Computed values

crystal & symmetry & case & method & result \\
\hline
Bi2SeTe2 & Cm, No. 8 & - & PBE+D3(BJ) & mean atomic volume 31 A^3/atom \\
Ta2O5 & Pmmn, No. 59 & +1.5% uniaxial deformation along [010], cell otherwise fixed & PBE & mean NN distance 1.937 Å; distance from tantalum to the closest atom in its first coordination shell 1.901 Å; longest Ta bond length in the first coordination shell 2.259 Å \\